DFT results

| Crystal | Space group | System | Functional | Remark | Result |
|---|---|---|---|---|---|
| CaMg7 | P-6m2, no. 187 | - | MEAM (force field) | - | mixing energy relative to Mg and Ca in the P63/mmc structure -22.98 meV per atom |
| B1 ZrN | - | +3% uniaxial deformation along [111] | DFT (LDA) | - | mean density of states in a window of roughly ±0.2 eV centred on EF 0.315 states/eV per atom; mean Fermi speed 10.24 10⁵ m/s; strain energy Es 10.90 meV per atom; σ (uniaxial, tension positive) 10.29 GPa |
| RbO3 | P21, no. 4 | - | DFT (LDA) | without LO-TO splitting | top zone-centre optical mode 1074 cm^-1 |
| RbCl2F | P4/mmm, no. 123 | under uniaxial strain of +1% in the [100] direction, other dimensions fixed | B3LYP | - | lowest ω_opt(Γ) (< 0 if imaginary) 55.13 cm^-1 |
| NbRhGe | F-43m, no. 216 | - | DFT-PBEsol | doubtful | total (electronic + ionic) dielectric constant 31.2 |
| AgZnInS3 | Cm | - | DFT-HSE06 | - | mean atomic volume 23.1 A^3/atom |
| MoRu5 | P-62m | - | rev-vdW-DF2 | - | mean density of states in a window of roughly ±0.2 eV centred on EF 0.801 states/eV per atom |
| InNbO3 | P4mm | - | SevenNet-0 (machine-learned potential) | - | formation energy -2.00 eV/atom |